FeO<sub>6</sub>Ru<sub>2</sub> (P4<sub>2</sub>/mnm, tetragonal) by hybrid DFT (HSE06) => maximum absolute local magnetic moment on Fe (atomic-sphere integration) 3.97 μB, maximum absolute local magnetic moment on Ru (atomic-sphere integration) 1.27 μB